Simulation summary

a-In–Ga–Zn–O with cation ratio In:Ga:Zn = 4:2:3, O atom (bonded to 1 In and 3 Zn; 3.71 Å from the defect) at an O vacancy holding one H (charge -1; as H on metal; the missing O was bonded to 1 In, 1 Ga and 1 Zn; nearest metals Ga at 1.8 Å, Zn at 2.5 Å, In at 2.6 Å, Zn at 3.0 Å and In at 3.5 Å) by DFT-r2SCAN (remark: such values missed their lab check; a learned potential made the glass; it may ionize in a larger cell; metals trap two of the electrons, and in HSE06 such forms are almost never as stable as charge +1) → quadrupole coupling C_Q of ¹⁷O -1.87 MHz, field-gradient asymmetry η 0.89
amorphous Ga-Zn oxide (Ga:Zn = 2:1), O atom (bonded to 2 Ga and 1 Zn; 2.35 Å from the defect) at interstitial H (charge -1; as H on metal; nearest metals Ga at 1.6 Å, Ga at 2.0 Å, Ga at 2.5 Å, Ga at 3.1 Å and Zn at 3.4 Å) by HSE06 on r2SCAN geometries (remark: such values missed their lab check; a learned potential made the glass; usually not the lowest form at this charge) → quadrupole coupling C_Q of ¹⁷O 5.37 MHz
non-crystalline In-Zn oxide of metal composition In:Zn = 1:2, O atom (bonded to 3 In and 1 Zn at 1.99 to 2.27 Å), non-defective cell, melt-quench realization 6 by HSE06 on r2SCAN geometries (remark: such values missed their lab check; a learned potential made the glass) → quadrupole coupling C_Q of ¹⁷O -2.05 MHz
amorphous In-Ga-Zn oxide (In:Ga:Zn = 2:3:1), O atom (bonded to 2 In, 1 Ga and 1 Zn; 3.56 Å from the defect) at interstitial H (charge +1; as a hydroxyl; nearest metals Ga at 2.4 Å, Ga at 2.5 Å, Ga at 2.6 Å, In at 2.8 Å and Zn at 2.8 Å) by LAK on r2SCAN geometries (remark: such values missed their lab check; a learned potential made the glass) → quadrupole coupling C_Q of ¹⁷O -1.80 MHz
non-crystalline In-Zn oxide of metal composition In:Zn = 5:1, O atom (bonded to 1 In and 2 Zn at 1.92 to 2.04 Å), non-defective cell, melt-quench realization 7 by HSE06 on r2SCAN geometries (remark: such values missed their lab check; a learned potential made the glass) → quadrupole coupling C_Q of ¹⁷O -3.07 MHz
amorphous Ga-Zn oxide (Ga:Zn = 1:2), O atom (bonded to 1 Ga and 2 Zn; to 2 Ga and 2 Zn without the defect; 2.06 Å from the defect) at an O vacancy holding one H (charge +1; as H on metal; the missing O was bonded to 1 Ga and 3 Zn; nearest metals Ga at 1.8 Å, Zn at 2.3 Å, Zn at 2.4 Å, Zn at 2.5 Å and Zn at 3.6 Å) by HSE06 on r2SCAN geometries (remark: such values missed their lab check; a learned potential made the glass) → quadrupole coupling C_Q of ¹⁷O 5.47 MHz
a-In–Ga–Zn–O with cation ratio In:Ga:Zn = 3:1:1, O atom (bonded to 2 In and 1 Ga at 1.97 to 2.28 Å), non-defective cell, melt-quench realization 5 by HSE06 on r2SCAN geometries (remark: such values missed their lab check; a learned potential made the glass) → quadrupole coupling C_Q of ¹⁷O -4.27 MHz
amorphous In-Ga-Zn oxide (In:Ga:Zn = 2:1:3), O atom (bonded to 2 In and 1 Zn at 1.88 to 2.09 Å), defect-free, quenched sample 7 by DFT-r2SCAN (remark: such values missed their lab check; a learned potential made the glass) → quadrupole coupling C_Q of ¹⁷O 4.35 MHz, field-gradient asymmetry η 0.61